| crystal | system | theory | remark | adsorption energy (negative if bound) [eV] |
|---|---|---|---|---|
| SiF₄ on AlN(0001) terminated by a 3:1 mix of NH₂ and NH₃ on the top Al atoms | molecular adsorption, coverage 1.00 nm⁻² | ωB97M-V//r²SCAN+rVV10 | not checked against measurements; the slab has an unscreened polarization field | -0.36 |